First-principles data

Formula, Space group, Method, Theoretical band-gap energy [eV]
Na3AlP3O9N, P213, r2SCAN, 5.87